Computed values

[GFN1-xTB (tight binding)] As₃In₆P₂Sb (Cm, #8): bulk modulus = 56 GPa